Simulation summary

* Li2AgSiO4 (space group C2/c): HSE06 net moment 0.0 μB per atom
* ReSiO4 (space group C2/m): HSE06 net moment 0.0 μB per atom
* Th2BeSi3 (space group Fmmm): r2SCAN volume 20 Å³ per atom
* Sr5O3 (space group Pmmn): r2SCAN (remark: the magnetic order is undecided) largest atomic moment 0.07 μB, magnetisation 0.00 T, size of the spin polarisation at Fermi level 3 %
* ZrTi2Ru (space group F-43m): r2SCAN bulk modulus 141 GPa
* La2O2Se (space group I4/mmm): DD-RSH-CAM with spin-orbit coupling calculated band gap 3.8 eV
* Ge2V3S6 (space group R-3): r2SCAN bulk modulus 62 GPa
* BaZnO (space group P4/mmm): r2SCAN density 5.98 g/cm³, energy above competing phases 129 meV/atom, cohesive energy 3.86 eV/atom, states at Fermi level 0.24 per eV per atom